- Ba3NiAu (space group C2/m): r²SCAN+rVV10 5p orbital population per Ba atom (occupied states) 6.0, occupied Ba 5p band center relative to the Fermi level -14.28 eV, 3d orbital population per Ni atom (occupied states) 9.1, occupied Ni 3d band center relative to the Fermi level -1.71 eV, 5d orbital population per Au atom (occupied states) 9.8, occupied Au 5d band center relative to the Fermi level -4.62 eV
- RhCaSi4 (space group C2/m): r2SCAN 4d orbital population per Rh atom (occupied states) 8.5, occupied Rh 4d band center relative to the Fermi level -3.40 eV, 3p orbital population per Si atom (occupied states) 2.9, occupied Si 3p band center relative to the Fermi level -4.07 eV
- AuPtSrSb2 (space group P21/m): r2SCAN 5p orbital population per Sb atom (occupied states) 3.7, occupied Sb 5p band center relative to the Fermi level -3.59 eV
- SnSb (tin antimonide) (space group Cmcm): r²SCAN+rVV10 5s orbital population per Sn atom (occupied states) 1.5, occupied Sn 5s band center relative to the Fermi level -7.01 eV, 5p orbital population per Sn atom (occupied states) 2.4, occupied Sn 5p band center relative to the Fermi level -3.14 eV, 5s orbital population per Sb atom (occupied states) 1.7, occupied Sb 5s band center relative to the Fermi level -9.20 eV
- CrNiRh6 (space group P4/mmm): r2SCAN 3d orbital population per Cr atom (occupied states) 4.9, occupied Cr 3d band center relative to the Fermi level -2.39 eV, 3d orbital population per Ni atom (occupied states) 8.7, occupied Ni 3d band center relative to the Fermi level -2.18 eV, 4d orbital population per Rh atom (occupied states) 8.2, occupied Rh 4d band center relative to the Fermi level -3.09 eV
- LuFe2O4 (space group Pm): r²SCAN+U 5d orbital population per Lu atom (occupied states) 1.2, barycentre of the filled part of the Lu 5d band referenced to the valence band edge Ev -4.16 eV, 4f orbital population per Lu atom (occupied states) 14, barycentre of the filled part of the Lu 4f band referenced to the valence band edge Ev -2.85 eV, 3d orbital population per Fe atom (occupied states) 5.9, barycentre of the filled part of the Fe 3d band referenced to the valence band edge Ev -5.11 eV
- WTa3K2O12 (space group R-3m): r2SCAN 2p orbital population per O atom (occupied states) 4.9, occupied O 2p band center relative to the Fermi level -2.12 eV
- CaMgNp2O8 (space group Cmmm): r²SCAN+U 6d orbital population per Np atom (occupied states) 1.6, barycentre of the filled part of the Np 6d band referenced to the valence band edge Ev -3.45 eV, 5f orbital population per Np atom (occupied states) 3.5, barycentre of the filled part of the Np 5f band referenced to the valence band edge Ev -1.62 eV, 2p orbital population per O atom (occupied states) 4.7, barycentre of the filled part of the O 2p band referenced to the valence band edge Ev -2.38 eV
- YCuGa2Al (space group I-4m2): r2SCAN 4p orbital population per Ga atom (occupied states) 2.5, occupied Ga 4p band center relative to the Fermi level -3.21 eV, 3p orbital population per Al atom (occupied states) 2.2, occupied Al 3p band center relative to the Fermi level -4.02 eV
- VMoPt2 (space group P4/mmm): r2SCAN 3d orbital population per V atom (occupied states) 3.9, occupied V 3d band center relative to the Fermi level -1.87 eV, 4d orbital population per Mo atom (occupied states) 5.3, occupied Mo 4d band center relative to the Fermi level -2.73 eV, 5d orbital population per Pt atom (occupied states) 8.8, occupied Pt 5d band center relative to the Fermi level -4.34 eV
- C4H2Cl2N2 (space group P21/c): r²SCAN+rVV10 2p orbital population per C atom (occupied states) 2.5, barycentre of the filled part of the C 2p band referenced to the valence band edge Ev -4.90 eV, 1s orbital population per H atom (occupied states) 0.7, barycentre of the filled part of the H 1s band referenced to the valence band edge Ev -5.47 eV, 2p orbital population per N atom (occupied states) 3.7, barycentre of the filled part of the N 2p band referenced to the valence band edge Ev -3.50 eV
- Ba6PtSb2N (space group P21/c): r²SCAN+rVV10 5p orbital population per Sb atom (occupied states) 4.8, occupied Sb 5p band center relative to the Fermi level -2.22 eV, 2p orbital population per N atom (occupied states) 4.7, occupied N 2p band center relative to the Fermi level -2.03 eV
- Na3EuP2O8 (space group C2/m): r2SCAN 2p orbital population per O atom (occupied states) 5.0, barycentre of the filled part of the O 2p band referenced to the valence band edge Ev -2.52 eV
- CuNi3La2P4 (space group P-4m2): r2SCAN 5d orbital population per La atom (occupied states) 2.4, 4f orbital population per La atom (occupied states) 0.2, occupied La 4f band center relative to the Fermi level -2.22 eV, 3d orbital population per Ni atom (occupied states) 8.8, occupied Ni 3d band center relative to the Fermi level -2.36 eV, 3d orbital population per Cu atom (occupied states) 9.7
- PrCuAl3 (space group I4mm): r2SCAN 5d orbital population per Pr atom (occupied states) 2.4, occupied Pr 5d band center relative to the Fermi level -2.03 eV, 3d orbital population per Cu atom (occupied states) 9.7, occupied Cu 3d band center relative to the Fermi level -3.68 eV, 3p orbital population per Al atom (occupied states) 2.2, occupied Al 3p band center relative to the Fermi level -2.93 eV
- Na4NiRhO6 (space group C2): r²SCAN+U 3d orbital population per Ni atom (occupied states) 8.1, barycentre of the filled part of the Ni 3d band referenced to the valence band edge Ev -3.31 eV, 4d orbital population per Rh atom (occupied states) 6.7, barycentre of the filled part of the Rh 4d band referenced to the valence band edge Ev -4.16 eV, 2p orbital population per O atom (occupied states) 5.0, barycentre of the filled part of the O 2p band referenced to the valence band edge Ev -2.70 eV